Computed values

orthorhombic WMoCo (Imm2)
functional: r2SCAN
density of states within about 0.2 eV of the Fermi level: 1.095 states/eV per atom
mean Fermi velocity: 2.694 10⁵ m/s

W2CoCuAl4 (R-3m)
functional: r2SCAN
density of states within about 0.2 eV of the Fermi level: 0.610 states/eV per atom

cubic LuAgCuAl (F-43m)
functional: PBEsol
density of states within about 0.2 eV of the Fermi level: 0.366 states/eV per atom
mean Fermi velocity: 6.715 10⁵ m/s
shear modulus (Hill average): 26.38 GPa
Young's modulus (Hill average): 73.04 GPa
elastic constant C11: 131.7 GPa
elastic constant C12: 92.36 GPa

trigonal ordered Hf0.5Ti0.5SSe (P-3m1), -1% isotropic strain within the (0001) plane
functional: r²SCAN+rVV10
density of states within about 0.2 eV of the Fermi level: 0.205 states/eV per atom

Cs2CuTlF6 (Fm-3m)
functional: AM05
density of states within about 0.2 eV of the Fermi level: 0.372 states/eV per atom
spin polarisation near the Fermi level: -46.98 %
largest spin moment on one atom: 0.809 μB

Pd2Au3CuIn3 (P-62m), at 5 GPa
functional: LDA
density of states within about 0.2 eV of the Fermi level: 0.320 states/eV per atom

tetragonal Fe3Mn2 (I4/mmm)
functional: PBEsol
density of states within about 0.2 eV of the Fermi level: 1.251 states/eV per atom
spin polarisation near the Fermi level: 47.04 %
largest spin moment on one atom: 2.132 μB
magnetocrystalline anisotropy (positive for an easy axis): 0.028 meV/atom
magnetocrystalline anisotropy per volume (positive for an easy axis): 0.411 MJ/m³
orbital moment of the most magnetic element: 0.044 μB

trigonal MoMnTe4 (P-3m1)
functional: rev-vdW-DF2
density of states within about 0.2 eV of the Fermi level: 0.535 states/eV per atom
spin polarisation near the Fermi level: -22.28 %
largest spin moment on one atom: 2.660 μB

hexagonal Mn4CdGaC2 (P-6m2), lattice fixed to that of Mn4ZnGaC2
functional: BEEF-vdW
density of states within about 0.2 eV of the Fermi level: 0.539 states/eV per atom
spin polarisation near the Fermi level: -20.68 %
largest spin moment on one atom: 2.207 μB

tetragonal PbSnZnSe3 (I4mm)
functional: PBEsol
density of states within about 0.2 eV of the Fermi level: 0.118 states/eV per atom

orthorhombic Hf4Mn (Ibam), -1% isotropic strain within the (001) plane
functional: PBEsol
density of states within about 0.2 eV of the Fermi level: 1.145 states/eV per atom
spin polarisation near the Fermi level: -6.82 %
largest spin moment on one atom: 0.451 μB
energy relative to the unstrained cell: 2.054 meV/atom
mean in-plane stress, positive in tension: -1.645 GPa

cubic FeZn6 (Fm-3m), +3% (111) biaxial strain, out-of-plane dimension fixed
functional: EV93
density of states within about 0.2 eV of the Fermi level: 0.257 states/eV per atom
spin polarisation near the Fermi level: 46.31 %

tetragonal ZrIn2Ga (I4/mmm)
functional: HSE06
density of states within about 0.2 eV of the Fermi level: 0.246 states/eV per atom
mean Fermi velocity: 8.618 10⁵ m/s
shear modulus (Hill average): 65.36 GPa
Young's modulus (Hill average): 158.9 GPa
elastic constant C11: 162.8 GPa
elastic constant C12: 86.30 GPa

SrMg2Pt (Cmcm)
functional: HSE06
density of states within about 0.2 eV of the Fermi level: 0.424 states/eV per atom

orthorhombic W4IrPt3 (Fmm2), -1.6% uniaxial strain parallel to [010]
functional: BEEF-vdW
density of states within about 0.2 eV of the Fermi level: 0.556 states/eV per atom

cubic molybdenum monocarbide (F-43m)
functional: GW (G0W0 from PBE)
density of states within about 0.2 eV of the Fermi level: 0.589 states/eV per atom
mean Fermi velocity: 3.860 10⁵ m/s